First-principles data

With SevenNet-l3i5 (machine-learned potential), we obtain for MgInSnPb (P4mm) (remark: doubtful: it relaxed to a cell whose proportions differ from the given one's by over 8%) a compression modulus of 39 GPa.
Calculations on MoReTe4 (P-6m2) with LDA (VWN) yield a density of states N(E) averaged over approximately EF ± 0.2 eV of 0.603 states/eV per atom.
Calculations on NaRb2Ag3BiSb (R3m) with DD-RSH-CAM yield a theoretical Eg (direct) of 1.672 eV.
Calculations on HfZr2N (Cmmm) with hybrid DFT (HSE06) (remark: doubtful: it includes the strain energy of another functional's geometry) yield a ΔHf of -1.02 eV atom⁻¹.
Calculations on Pb2CGe (R3m) (-0.75% uniaxial strain along [0001]) with DFT (r2SCAN) yield an atomic volume of 25.1 A^3/atom.
Calculations on Sc4BiSe3 (Pmmm) with DFT-PBEsol yield an atomic volume of 21.4 A^3/atom.
With mBJ, we obtain for Na4KI5 (R-3m) (on the lattice of Na4AgI5) an electron effective mass of 0.35 m₀.
With OFR2, we obtain for MnCuZn6 (P4/mmm) (+3% biaxial strain in the (001) plane, other dimensions held) a density of states N(E) averaged over approximately EF ± 0.2 eV of 0.320 states/eV per atom, a spin polarisation near the Fermi level of -24.63 % and a largest single-site spin moment (m_max) of 3.338 μ_B.
Calculations on In2PbFeCl6 (R-3) with PBEsol+DMFT yield a largest local d moment surviving at long times in the paramagnet of 3.834 μ_B and a maximum instantaneous local moment of a d shell of 3.857 μ_B.
With HSE06@PBE, we obtain for Y3AlO6 (R3) (at 12 GPa) a theoretical Eg of 6.49 eV.
Calculations on Pb2Hg3SSe4 (R3m) with HSE12s (remark: doubtful: the cells may differ in a second way, such as a distortion that only some of them made, so their differences needn't come from the stated change) yield a theoretical Eg of 1.01 eV.
Calculations on Ag2CdSnSe4 (Aem2) with SCAN+rVV10 (remark: doubtful: it includes the strain energy of another functional's geometry) yield a ΔHf of -0.26 eV atom⁻¹. Measurements on Ag2CdSnSe4 (orthorhombic, Cmc21) find a formation enthalpy of -300.8 kJ/mol (298 K, EMF).
With HSE12s, we obtain for Fe4O5 (Cmcm) (remark: not the ground state) a theoretical Eg of 0.00 eV.
With r²SCAN+rVV10, we obtain for Pb3Ge7 (I-4m2) (remark: doubtful: it includes the strain energy of another functional's geometry) a ΔHf of 0.18 eV atom⁻¹.
Calculations on Sc5Sb4Se (Immm) with mBEEF yield a density of states N(E) averaged over approximately EF ± 0.2 eV of 0.256 states/eV per atom.
Calculations on InGa3Al2As2Sb4 (P1) (P1 order with 43% unlike pairs) with DFT (r2SCAN) yield a ΔE relative to the P1 ordered structure (50% unlike pairs) of 7.404 meV per atom.
With evGW0@r²SCAN, we obtain for ZrAs2O6F2 (P-3m1) (-2.4% uniaxial strain along [0001]) a theoretical Eg (direct) of 7.252 eV.
Calculations on Pb2Mg2SSe3 (P4mm) with SG4 yield an electron effective mass of 0.24 m₀.
With DFT-PBEsol, we obtain for an atomically thin sheet of BiOI (+1.5% biaxial strain in its plane) an E_vac − E_CBM of 4.97 eV.
Calculations on WSnPtS6 (P3m1) (on the lattice of VSnPtS6) with r²SCAN+rVV10 yield a theoretical Eg of 0.00 eV.
Calculations on Yb2Co3NiSi4 (C222) with DFT (r2SCAN) (remark: doubtful: it includes the strain energy of another functional's geometry) yield a ΔHf of -0.68 eV atom⁻¹.
With DFT (r2SCAN), we obtain for Co5Ga6 (Immm) (+2% uniaxial strain along [100], other dimensions held) a mean nearest-neighbour distance of 2.438 angstrom, a shortest Ga–X distance (X in the first shell) of 2.423 angstrom and a maximum first-shell bond length around gallium of 2.964 angstrom.
With DFT-PBEsol, we obtain for Y2AsSb (R-3m) an atomic volume of 26.1 A^3/atom.
With rev-vdW-DF2, we obtain for Pd2CuSn (P4/mmm) (at 6 GPa) an atomic volume of 14.9 A^3/atom.